DFT results

With PBEsol, we obtain for VPd6In (space group P4/mmm, #123) (at 10 GPa) a magnetic moment of 0.01 μB/atom. Calculations on HfTiVSe6 (space group Cm, #8) (-1.5% [010] uniaxial strain) with HSE06+D3(BJ) yield a magnetic moment of 0.17 μB/atom. Calculations on Cr2AlN (space group P63/mmc, #194) with r2SCAN+rVV10 yield a magnetic moment of 1.12 μB/atom. With SCAN, we obtain for Co2CuIn (space group P4/mmm, #123) a magnetic moment of 0.82 μB/atom. Calculations on La2CoRu2Ni (space group C2/m, #12) with r2SCAN yield a magnetic moment of 0.28 μB/atom. With PBEsol, we obtain for iron diboride (space group P6/mmm, #191) (at the lattice parameters of AlB2) a magnetic moment of 0.91 μB/atom. Calculations on NbTiCo10 (space group R-3, #148) with PBEsol yield a magnetic moment of 0.87 μB/atom. With DD-RSH-CAM, we obtain for CdCr2GeO6 (space group R3, #146) a magnetic moment of 0.60 μB/atom.